First-principles data

compound & space group & case & functional & remark & result \\
\hline
monoclinic ZrO$_{2}$ & - & zinc-on-zirconium substitution, spin state with total moment 0 μB for defect charge 0 and 1 μB for defect charge -1 & DD-r²SCAN & one charge is never the lowest (negative U); such values missed their lab check & Franck–Condon relaxation energy in charge state -1 after a vertical transition from charge state 0 4.04 eV \\
ordered Hf$_{0.5}$Zr$_{0.5}$O$_{2}$ & Pc, no. 7 & defect pair of hydrogen at an interstitial site and a magnesium-on-hafnium substitution, overall spin moment 1 μB when the defect charge is 0, 0 μB when it is -1, metastable arrangement when it is 0 & HSE06 & one charge is never the lowest (negative U); from an extrapolated curve; such values missed their lab check & Franck–Condon relaxation energy in charge state 0 after a vertical transition from charge state -1 1.31 eV; Huang-Rhys parameter for charge state 0, from the relaxed geometry of charge state -1 40 \\
AlN & - & arsenic-on-aluminum substitution, spin state with total moment 0 μB for defect charge 0 and 1 μB for defect charge -1 & DD-r²SCAN & one charge is never the lowest (negative U); such values missed their lab check & Franck–Condon relaxation energy in charge state 0 after a vertical transition from charge state -1 1.70 eV; Huang-Rhys parameter for charge state 0, from the relaxed geometry of charge state -1 37; ħω_eff, charge state q = 0, along the 0/-1 configuration coordinate 43 meV; Franck–Condon relaxation energy in charge state -1 after a vertical transition from charge state 0 1.60 eV; Huang-Rhys parameter for charge state -1, from the relaxed geometry of charge state 0 47; ħω_eff, charge state q = -1, along the 0/-1 configuration coordinate 31 meV \\
GaAs & - & defect pair of a vacancy on the gallium sublattice and a zinc-on-gallium substitution, spin state with total moment 2 μB for defect charge 0 and 1 μB for defect charge -1 & r²SCAN & the same atoms are lower as another defect; it has rearranged away from the named sites; the spin is unsure; from an extrapolated curve; such values missed their lab check & Franck–Condon relaxation energy in charge state 0 after a vertical transition from charge state -1 0.32 eV \\
zinc-blende Si$_{0.5}$Ge$_{0.5}$ & - & zinc-on-silicon substitution, alloy with ordered site occupancy, spin-only moment 1 μ_B at charge state -1, 0 μ_B at charge state -2 & HSE06 & from an extrapolated curve; such values missed their lab check & Franck–Condon relaxation energy in charge state -1 after a vertical transition from charge state -2 0.06 eV; Huang-Rhys parameter for charge state -1, from the relaxed geometry of charge state -2 3.3 \\
zircon-type ZrSiO$_{4}$ & - & vacancy on the zirconium sublattice, spin state with total moment 1 μB for defect charge +1 and 0 μB for defect charge 0 & DD-r²SCAN & such values missed their lab check & Franck–Condon relaxation energy in charge state +1 after a vertical transition from charge state 0 1.48 eV; Huang-Rhys parameter for charge state +1, from the relaxed geometry of charge state 0 30; ħω_eff, charge state q = +1, along the +1/0 configuration coordinate 44 meV; Franck–Condon relaxation energy in charge state 0 after a vertical transition from charge state +1 1.63 eV; Huang-Rhys parameter for charge state 0, from the relaxed geometry of charge state +1 28; ħω_eff, charge state q = 0, along the +1/0 configuration coordinate 53 meV \\
4H-SiC & P6$_{3}$mc, no. 186 & defect pair of hydrogen at an interstitial site and a vacancy on the carbon sublattice, hexagonal C site, spin moment 0 μB in charge state +3 and 1 μB in charge state +2, metastable in charge state +3 & HISS & one charge is never the lowest (negative U); such values missed their lab check & Franck–Condon relaxation energy in charge state +3 after a vertical transition from charge state +2 0.71 eV; Franck–Condon relaxation energy in charge state +2 after a vertical transition from charge state +3 0.79 eV \\
corundum (Al$_{2}$O$_{3}$) & - & arsenic-on-oxygen substitution, spin state with total moment 1 μB for defect charge +2 and 0 μB for defect charge +1 & HISS & one charge is never the lowest (negative U); such values missed their lab check & Franck–Condon relaxation energy in charge state +2 after a vertical transition from charge state +1 1.45 eV; Huang-Rhys parameter for charge state +2, from the relaxed geometry of charge state +1 29; ħω_eff, charge state q = +2, along the +2/+1 configuration coordinate 42 meV; Franck–Condon relaxation energy in charge state +1 after a vertical transition from charge state +2 1.56 eV; Huang-Rhys parameter for charge state +1, from the relaxed geometry of charge state +2 32; ħω_eff, charge state q = +1, along the +2/+1 configuration coordinate 41 meV \\
tetragonal TiSrO$_{3}$ & - & vacancy on the titanium sublattice, overall spin moment 0 μB when the defect charge is -2, 1 μB when it is -3, metastable arrangement when it is -2 & r²SCAN & one charge is never the lowest (negative U); depends on the cell's size; may include a distortion of the host itself; from an extrapolated curve; such values missed their lab check & Franck–Condon relaxation energy in charge state -2 after a vertical transition from charge state -3 2.95 eV; Franck–Condon relaxation energy in charge state -3 after a vertical transition from charge state -2 3.57 eV \\
monoclinic HfO2 & P21/c & Si on Hf's site next to interstitial H, net spin 0 μB at charge +1 and 1 μB at charge 0 & DD-r²SCAN & one charge is never the lowest (negative U); from an extrapolated curve; such values missed their lab check & Franck–Condon relaxation energy in charge state 0 after a vertical transition from charge state +1 2.58 eV \\
cubic Sc$_{2}$O$_{3}$ & Ia-3, no. 206 & hydrogen at an interstitial site, spin state with total moment 0 μB for defect charge +1 and 1 μB for defect charge 0 & DD-r²SCAN & one charge is never the lowest (negative U); from an extrapolated curve; such values missed their lab check & Franck–Condon relaxation energy in charge state 0 after a vertical transition from charge state +1 3.92 eV \\
anatase TiO2 & I41/amd & Mn on Ti's site, net spin 2 μB at charge +1 and 3 μB at charge 0 & r²SCAN & the same atoms are lower as another defect; the spin is unsure; may be a broken-symmetry spin state; from an extrapolated curve; such values missed their lab check & Franck–Condon relaxation energy in charge state +1 after a vertical transition from charge state 0 0.70 eV; Huang-Rhys parameter for charge state +1, from the relaxed geometry of charge state 0 16 \\
beta-Ga$_{2}$O$_{3}$ & - & sodium-on-gallium substitution, 6-fold O-coordinated Ga site, mean distance 2.00 Å, total magnetic moment 2 μB for q = +2 and 1 μB for q = +1 & HSE06 & such values missed their lab check & Franck–Condon relaxation energy in charge state +2 after a vertical transition from charge state +1 0.98 eV; Huang-Rhys parameter for charge state +2, from the relaxed geometry of charge state +1 24; ħω_eff, charge state q = +2, along the +2/+1 configuration coordinate 34 meV; Franck–Condon relaxation energy in charge state +1 after a vertical transition from charge state +2 1.18 eV; Huang-Rhys parameter for charge state +1, from the relaxed geometry of charge state +2 28; ħω_eff, charge state q = +1, along the +2/+1 configuration coordinate 37 meV \\
rutile SnO2 & P42/mnm & Cr on Sn's site, net spin 2 μB at charge 0 and 3 μB at charge -1 & DD-r²SCAN & such values missed their lab check & Franck–Condon relaxation energy in charge state 0 after a vertical transition from charge state -1 0.88 eV; Huang-Rhys parameter for charge state 0, from the relaxed geometry of charge state -1 13; ħω_eff, charge state q = 0, along the 0/-1 configuration coordinate 66 meV; Franck–Condon relaxation energy in charge state -1 after a vertical transition from charge state 0 0.91 eV; Huang-Rhys parameter for charge state -1, from the relaxed geometry of charge state 0 13; ħω_eff, charge state q = -1, along the 0/-1 configuration coordinate 66 meV \\
rutile GeO$_{2}$ & - & cobalt-on-germanium substitution, overall spin moment 0 μB when the defect charge is -1, 1 μB when it is -2, metastable arrangement when it is -2 & HISS & a lower electronic state was found; such values missed their lab check & Franck–Condon relaxation energy in charge state -1 after a vertical transition from charge state -2 1.23 eV; Huang-Rhys parameter for charge state -1, from the relaxed geometry of charge state -2 17; ħω_eff, charge state q = -1, along the -1/-2 configuration coordinate 70 meV; Franck–Condon relaxation energy in charge state -2 after a vertical transition from charge state -1 1.24 eV; Huang-Rhys parameter for charge state -2, from the relaxed geometry of charge state -1 17; ħω_eff, charge state q = -2, along the -1/-2 configuration coordinate 67 meV \\
hexagonal La$_{2}$O$_{3}$ & - & carbon-on-oxygen substitution, overall spin moment 0 μB when the defect charge is +4, 1 μB when it is +3, metastable arrangement when it is +3 & DD-r²SCAN & it has rearranged away from the named sites; one charge is never the lowest (negative U); such values missed their lab check & Franck–Condon relaxation energy in charge state +4 after a vertical transition from charge state +3 1.59 eV; Huang-Rhys parameter for charge state +4, from the relaxed geometry of charge state +3 48; ħω_eff, charge state q = +4, along the +4/+3 configuration coordinate 30 meV; Franck–Condon relaxation energy in charge state +3 after a vertical transition from charge state +4 1.28 eV; Huang-Rhys parameter for charge state +3, from the relaxed geometry of charge state +4 38; ħω_eff, charge state q = +3, along the +4/+3 configuration coordinate 29 meV \\